PBEsol run on hydroxylated α-cristobalite SiO2(101) (single silanols, 4.9 OH/nm²), band of the bend of OH bonded to Hf and Si (the lower in wavenumber of 2 such; one mode per cell) at the reacting site before the step Hf-O-H* + InMe3 → Hf-O-InMe2* + CH4 (earlier: HfCl4 binds at O-H and loses Cl as HCl, then H2O replaces the grafted group's Cl with OH, releasing HCl (three times)), cell area 1.6 nm² (remark: such values missed their lab check in r2SCAN+rVV10; less sure, as it couples to atoms that were held) finished: harmonic wavenumber = 546 cm^-1